Computed values

Formula  Symmetry  Case  Theory  Remark  Result
Ta-V-Fe compound Ta2VFe3  P63/mmc  -  PET-OMat-S (machine-learned potential)  without LO-TO splitting  top optical phonon 345 cm⁻¹
hafnium gallium carbide (Hf2GaC)  R-3m  -  vdW-DF2  -  density of states within about 0.2 eV of the Fermi level 0.289 states/eV per atom; mean Fermi velocity 6.237 10⁵ m/s
Nb-Pd-Zn compound NbPd3Zn2  P4/mmm  (1 1 0) surface, film 6.0 angstroms in thickness  HSEsol  -  calculated band gap 0.0 eV
InBi2Se4Cl  C2/m  point defect Va(Se)^0 (next to 2 Bi and 1 In), 24 atoms per supercell, pure elements as reference  r2SCAN  doubtful: it relaxed to a cell whose proportions differ from the given one's by over 8%  defect formation energy 2.0 eV